## Ag2 Ca3 N2 Rh2 Sr1 (space group Fmmm, no. 69)
HSE results
aggregate shear-wave velocity VS: 2.714 km s⁻¹
Debye temperature from elastic constants: 330.5 K

## Al1 Zn1 Zr2 (space group Amm2, no. 38), (010)-oriented surface, t_film = 5.0 Å
HSE results
remark: doubtful: it includes the strain energy of another functional's geometry
E_surf: 1.81 J m-2

## strontium fluorotitanate (space group Fm-3m, no. 225)
GGA-PBEsol results
remark: doubtful
effective mass of electrons: 4.87 m₀

## Al1 Rh2 Ta1 (space group I4/mmm, no. 139), (100)-oriented surface, t_film = 10.1 Å
mBEEF results
near-Fermi-level density of states (DOS, window half-width ≈ 0.2 eV): 0.608 states/eV per atom